crystal	symmetry	method	result
SrAu$_3$Zn	I4mm, tetragonal	r²SCAN	absorptive part of the interband relative permittivity at 0.5 eV 46; absorptive part of the interband relative permittivity at 0.75 eV 33; absorptive part of the interband relative permittivity at 1 eV 22; absorptive part of the interband relative permittivity at 1.25 eV 27; absorptive part of the interband relative permittivity at 1.5 eV 26; absorptive part of the interband relative permittivity at 2 eV 16
Fe$_4$CoGa	P4/mmm, tetragonal	r²SCAN	absorptive part of the interband relative permittivity at 0.5 eV 51; absorptive part of the interband relative permittivity at 0.75 eV 46; absorptive part of the interband relative permittivity at 1 eV 28; absorptive part of the interband relative permittivity at 1.25 eV 23; absorptive part of the interband relative permittivity at 1.5 eV 23; absorptive part of the interband relative permittivity at 2 eV 18
CuAg7	R-3m	r²SCAN	absorptive part of the interband relative permittivity at 3 eV 1.5; absorptive part of the interband relative permittivity at 5 eV 4.2
Cu3GeS4	I-42m	r²SCAN	absorptive part of the interband relative permittivity at 3 eV 2.5; absorptive part of the interband relative permittivity at 5 eV 7.2
Ba$_2$Cu$_2$Zn$_3$	C2/m, monoclinic	r²SCAN	absorptive part of the interband relative permittivity at 3 eV 8.6; absorptive part of the interband relative permittivity at 5 eV 4.0
Mn3Co	P4/mmm	r²SCAN	absorptive part of the interband relative permittivity at 3 eV 21; absorptive part of the interband relative permittivity at 5 eV 7.4
La2MgIr3Si4	P-4m2	r²SCAN	absorptive part of the interband relative permittivity at 0.5 eV 59; absorptive part of the interband relative permittivity at 0.75 eV 56; absorptive part of the interband relative permittivity at 1 eV 35; absorptive part of the interband relative permittivity at 1.25 eV 27; absorptive part of the interband relative permittivity at 1.5 eV 21; absorptive part of the interband relative permittivity at 2 eV 11
Nb$_3$V$_2$W$_2$	C2/m, monoclinic	r²SCAN	absorptive part of the interband relative permittivity at 3 eV 20; absorptive part of the interband relative permittivity at 5 eV 19
CaRuCu	Imma, orthorhombic	r²SCAN	absorptive part of the interband relative permittivity at 3 eV 12; absorptive part of the interband relative permittivity at 5 eV 5.4
Ti5Fe6Al	Immm	r²SCAN	absorptive part of the interband relative permittivity at 3 eV 30; absorptive part of the interband relative permittivity at 5 eV 9.7
YMgAl2	P4/mmm	r²SCAN	absorptive part of the interband relative permittivity at 0.5 eV 26; absorptive part of the interband relative permittivity at 0.75 eV 22; absorptive part of the interband relative permittivity at 1 eV 20; absorptive part of the interband relative permittivity at 1.25 eV 17; absorptive part of the interband relative permittivity at 1.5 eV 19; absorptive part of the interband relative permittivity at 2 eV 28
ZrGaSb	Fdd2, orthorhombic	r²SCAN	absorptive part of the interband relative permittivity at 0.5 eV 30; absorptive part of the interband relative permittivity at 0.75 eV 35; absorptive part of the interband relative permittivity at 1 eV 33; absorptive part of the interband relative permittivity at 1.25 eV 27; absorptive part of the interband relative permittivity at 1.5 eV 28; absorptive part of the interband relative permittivity at 2 eV 23
CuSbTeO$_6$	P$\bar{3}$1c, trigonal	r2SCAN+U	absorptive part of the interband relative permittivity at 3 eV 1.2; absorptive part of the interband relative permittivity at 5 eV 1.6
Sc$_4$AlGeN$_2$	P$\bar{6}$m2, hexagonal	r²SCAN	absorptive part of the interband relative permittivity at 3 eV 9.0; absorptive part of the interband relative permittivity at 5 eV 7.6
MgAg3Ga3	R-3	r²SCAN	absorptive part of the interband relative permittivity at 0.5 eV 54; absorptive part of the interband relative permittivity at 0.75 eV 19; absorptive part of the interband relative permittivity at 1 eV 17; absorptive part of the interband relative permittivity at 1.25 eV 17; absorptive part of the interband relative permittivity at 1.5 eV 22; absorptive part of the interband relative permittivity at 2 eV 31
Sc$_4$SnN$_3$	P6$_3$/mmc, hexagonal	r²SCAN	absorptive part of the interband relative permittivity at 0.5 eV 34; absorptive part of the interband relative permittivity at 0.75 eV 27; absorptive part of the interband relative permittivity at 1 eV 26; absorptive part of the interband relative permittivity at 1.25 eV 28; absorptive part of the interband relative permittivity at 1.5 eV 21; absorptive part of the interband relative permittivity at 2 eV 7.3